Crystal; Theory; Remark; Electronic reaction energy [eV]; Reaction free energy with each gas at 1 bar (200 °C) [eV]; Reaction free energy with each gas at 1 bar (300 °C) [eV]; Reaction free energy with each gas at 1 bar (400 °C) [eV]
reaction Mo(PhMe)2(g) + 28 N2O(g) → Mo(s) + 14 CO2(g) + 8 H2(g) + 28 N2(g); r2SCAN+rVV10//rev-vdW-DF2; this method missed its lab check, putting depositions too far uphill; -65.67; -82.46; -85.41; -88.44